TiV5, (110)-oriented film, ≈14-Å-thick layer, film plane {211} in the underlying cubic frame | DFT-HSE06 | calculated band gap: 0.00 eV
Mg2Ni3B (R-3m, No. 166), platinum-on-nickel substitution, 1 out of 12 | DFT-HSE06 | density of states within about 0.4 eV of the Fermi level: 0.287 states/eV per atom
MgAgCl3 (R-3), neutral Cl vacancy, 40-atom cell, from the pure elements | DFT-PBEsol | defect formation energy: 3.31 eV
Mn4Pt2CuAg (C222) | optB86b-vdW (remark: not the ground state) | density of states within about 0.4 eV of the Fermi level: 0.701 states/eV per atom | spin polarisation near the Fermi level: -35.36 % | largest spin moment on one atom: 3.687 μB
Mg2IrInO6 (R3, No. 146), neutral magnesium monovacancy (site 2 of 2), periodic cell with 40 atoms | DFT-HSE06 (remark: not the ground state) | calculated gap between filled and empty levels: 0.000 eV | net spin moment of the cell: 8 μB | largest spin moment on one atom: 1.354 μB
stibnite Sb2S3 (Pnma), Pd substituting for Sb (5-fold site), 1 in 16 | r2SCAN+rVV10 | lattice constant a: 11.48 Å | lattice constant b: 3.809 Å | lattice constant c: 11.21 Å | mean distance from the doped site to its 5 nearest neighbours: 2.425 Å | change in volume per atom: -0.710 %
ZrCu2Ga (Fm-3m, No. 225), aluminum-on-gallium substitution, 1 out of 8 | DFT (LDA) | density of states within about 0.4 eV of the Fermi level: 0.306 states/eV per atom
Ti2PdCu2 (P4/nmm, No. 129) | HSEsol | calculated band gap: 0.00 eV